DFT results

Task: estimate the MACE-MPA-0 (machine-learned potential) result for Ti₂NbN₃ (space group #65).
Answer: volume 10.0 Å³ per atom

Task: estimate the PET-MAD-S 1.6 (machine-learned potential) result for Ti₃CoPd₂Ge₃ (space group #38).
Answer: volume 14.8 Å³ per atom

Task: estimate the PET-OMat-S (machine-learned potential) result for ordered Sn₀.₃₇₅Si₀.₆₂₅ (space group #160) (+2% biaxial strain parallel to (0001)).
Answer: volume 26.7 Å³ per atom

Task: estimate the SevenNet-l3i5 (machine-learned potential) result for ordered Hf₀.₅Zr₀.₅O₂ (space group #59) (uniaxial strain ε = +1.6% along [100]).
Answer: volume 11.6 Å³ per atom